Calculated properties

1. MgTlSbCl6 (space group P312, No. 149): DFT (PBEsol) (remark: doubtful: two programs disagree under PBEsol) linear birefringence (e-ray index minus o-ray index) -0.064
2. MgBe3Se4 (space group P-43m, No. 215): DFT (PBEsol) linear birefringence (e-ray index minus o-ray index) 0.000